Ga in place of one N atom in the top plane of the N-terminated ε-TaN(10-11) surface, Ga relaxes off the site
functional: r2SCAN+rVV10 on rescaled rev-vdW-DF2 geometries
remark: the same calculation in rev-vdW-DF2 missed its lab check on pure metals; metastable, as the impurity lies lower away from the site
E_sub(Ga_N) with μ_Ga = E(GaH₃, g) − 3/2 E(H₂) and μ_N = E(NH₃, g) − 3/2 E(H₂): 0.45 eV
energy of the impurity at this site relative to the same kind of site 4.8 Å deep (negative means more stable here): -5.37 eV

single NH₃ molecule on freestanding single-layer 1H-MoS₂ with a V_MoS6 vacancy complex (one Mo and all six neighbouring S removed), chemisorbed
functional: r2SCAN+rVV10
remark: one such state, which may not be the lowest
centre-of-mass distance to the sheet's mid-plane: 1.56 Å
centre-of-mass distance from the centre of the defect measured parallel to the sheet: 1.45 Å
angle between the line from the molecule's N to the mean of its H and the normal that points away from the sheet: 49 degrees
QTAIM charge of the molecule: 0.04 e
shortest N(molecule)–Mo(sheet) distance: 2.39 Å
shortest H(molecule)–Mo(sheet) distance: 2.38 Å